Formula, Symmetry, Case, Theory, Remark, Result
SnBiSe, P3m1, "Pb substituting for Bi (next to 3 Bi and 3 Se), 1 in 8", DFT-LDA, -, computed energy separation between the highest filled and lowest empty states 0.000 eV
InLaO3, No. 11, "neutral vacant La site, 30-atom cell", HISS, -, computed energy separation between the highest filled and lowest empty states 2.205 eV; net magnetic moment of the simulation cell (spin only) 3 μ_B; maximum spin magnetic moment on a single atom 0.837 μ_B
α-AgGaO2, -, "Hg incorporated on the Ag sublattice, 25% Hg", DFT-LDA, -, computed energy separation between the highest filled and lowest empty states 0.000 eV
AlGa3P4, No. 2, "neutral vacant Ga site (site 3 of 3), 32-atom cell", BEEF-vdW, "doubtful: the moment doesn't fit the electron count, so bands are partly filled on this k-mesh", computed energy separation between the highest filled and lowest empty states 0.000 eV
Cu2Se4SnZn, No. 121, "Ge incorporated on the Se sublattice, 6.25% Ge", GGA-PBEsol, -, computed energy separation between the highest filled and lowest empty states 0.000 eV
ClRb, No. 160, "S incorporated on the Cl sublattice (site 2 of 2), 1 in 14", ωB97X, -, computed energy separation between the highest filled and lowest empty states 7.137 eV; net magnetic moment of the simulation cell (spin only) 1 μ_B
AsSY, No. 62, "P incorporated on the S sublattice, 1 in 16", HSE06 hybrid DFT, "doubtful: a hybrid seldom loses a moment, so this one has probably kept a false state from its start", computed energy separation between the highest filled and lowest empty states 0.000 eV; net magnetic moment of the simulation cell (spin only) 0.000 μ_B; maximum spin magnetic moment on a single atom 0.003 μ_B
Ag2BS4Sb, No. 31, "neutral B antisite on the S site (site 1 of 3), 32-atom cell", HSE06 hybrid DFT, -, computed energy separation between the highest filled and lowest empty states 0.646 eV; net magnetic moment of the simulation cell (spin only) 1 μ_B; maximum spin magnetic moment on a single atom 0.158 μ_B
AsIn3N2, No. 156, "Ga incorporated on the In sublattice (site 1 of 6), 1 in 18", HSE06 hybrid DFT, -, computed energy separation between the highest filled and lowest empty states 0.000 eV
GeSSe3Sn, No. 156, -, r2SCAN+rVV10, -, computed energy separation between the highest filled and lowest empty states 0.185 eV
CsSiTe3, No. 9, "I incorporated on the Te sublattice (site 2 of 6), 1 in 24", r2SCAN meta-GGA, -, computed energy separation between the highest filled and lowest empty states 0.504 eV
As4Ga8PSb3, No. 8, "neutral P antisite on the Sb site (site 1 of 3), 32-atom cell", GGA-PBEsol, -, computed energy separation between the highest filled and lowest empty states 0.000 eV
As3Ga6PSb2, No. 5, "In incorporated on the Ga sublattice (next to 2 As, 1 P and 1 Sb), 1 in 24", GGA-PBEsol, -, computed energy separation between the highest filled and lowest empty states 0.120 eV
Ag2Mo3O16Te3, No. 5, "neutral vacant O site (site 6 of 8), 24-atom cell", HSE06 hybrid DFT, -, computed energy separation between the highest filled and lowest empty states 2.115 eV; net magnetic moment of the simulation cell (spin only) 2 μ_B; maximum spin magnetic moment on a single atom 0.863 μ_B
S2SeTeW2, No. 156, "Po incorporated on the Te sublattice (site 1 of 2), 1 in 8", rev-vdW-DF2, -, computed energy separation between the highest filled and lowest empty states 0.000 eV
PbS2Sn, No. 166, -, r2SCAN meta-GGA, -, computed energy separation between the highest filled and lowest empty states 0.077 eV